Compound	Symmetry	Functional	Result
Co3Ru2	P4/mmm	GGA-PBEsol	net magnetic moment μ 0.49 μ_B/atom
CrCoFe6Pt2Ni6	No. 8	PET-OMat-S (machine-learned potential)	compression modulus 169 GPa